{"compound": "α-cristobalite SiO₂(101) surface with 4.9 single silanol groups per nm²", "system": "band of the umbrella of CH3 bonded to C (one mode per cell) at the reacting site after the step Hf-O-H* + ZnEt2 → Hf-O-ZnEt* + C2H6 (earlier: HfCl4 binds at O-H and loses Cl as HCl, then H2O replaces the grafted group's Cl with OH, releasing HCl (three times)), simulation cell of 1.6 nm²", "method": "PBEsol", "remark": "not checked against measurements; another conformer than in r2SCAN+rVV10; the product may have lower forms; rough, from few k-points", "IR intensity per cell summed over both in-plane directions [km/mol]": 0.4}